- an isolated pair of neutral N and I atoms, lowest electronic state found, head-on collision, by centre-of-mass energy: scalar-relativistic Hartree-Fock (remark: not checked against measurements) r_min at 1000 eV 0.4596 Å, r_min at 3000 eV 0.2927 Å
- an isolated pair of neutral Cu and Re atoms, lowest electronic state found, head-on collision, by centre-of-mass energy: scalar-relativistic CCSD(T) (remark: not checked against measurements; lacks spin-orbit coupling, which matters here; less sure, as one determinant describes the pair poorly) r_min at 10 eV 1.591 Å, r_min at 100 eV 1.086 Å
- neutral N atom interacting with a neutral Ta atom in vacuum, lowest electronic state found, head-on collision, vs. center-of-mass energy: scalar-relativistic LDA (remark: not checked against measurements) r_min at 300 eV 0.655 Å, r_min at 1000 eV 0.4564 Å, r_min at 3000 eV 0.3077 Å
- an isolated pair of neutral Rb and Pd atoms, lowest electronic state found, head-on collision, by centre-of-mass energy: scalar-relativistic LDA (remark: not checked against measurements) r_min at 1000 eV 0.664 Å, r_min at 3000 eV 0.4709 Å